## InP (indium monophosphide) (F-43m, no. 216), Si replacing In at the coherent twin interface with (111) twin plane, rotation-type twin, total supercell charge +1
PBEsol on rescaled r²SCAN geometries (VASP) results
remark: not checked against measurements; uncertain by about 0.005 eV from the potential step across the fault
dopant segregation energy at the site closest to the fault plane, taken from the side of the polar fault with the lower dopant energy, negative values meaning segregation is favored: 0.031 eV
minimum segregation energy over sites near the planar fault, for the side of the polar fault on which the defect has the lower energy, negative if bound to the fault: -0.013 eV